First-principles data

crystal & functional & remark & Schottky barrier height for electrons [eV] & Schottky barrier height for holes [eV] \\
\hline
FeSn(0001) (P6/mmm) deposited on BaTe$_{3}$(100) (P$\bar{4}$2$_{1}$m) & r²SCAN+rVV10 with HSE06 band edges & this method failed a lab check: a barrier's change between two metals on one substrate & 0.34 & 1.05 \\